r2SCAN meta-GGA run on TaMo2TiSi4 in Pmm2, No. 25, neutral silicon vacancy (V_Si) (next to 2 Mo, 6 Si, 2 Ta and 2 Ti), 32 atoms per supercell, pure elements as reference finished: E_f = 1.76 eV
SevenNet-0 (machine-learned potential) run on HfZr4NbN6 in P3m1, neutral N vacancy (site 1 of 6), 36-atom cell, from the pure elements finished: E_f = 3.13 eV
HSE06 hybrid DFT run on ytterbium rhodium silicide in I4/mmm, No. 139, neutral rhodium vacancy (V_Rh), 25 atoms per supercell, pure elements as reference (remark: doubtful: it includes the strain energy of another functional's geometry) finished: E_f = 3.55 eV
DFT-LDA run on ZrMg14Ca in P-6m2, No. 187, neutral antisite zirconium on the magnesium sublattice (Zr_Mg) (next to 10 Mg and 2 Zr), 32 atoms per supercell, pure elements as reference (remark: doubtful: it includes the strain energy of another functional's geometry) finished: E_f = 0.51 eV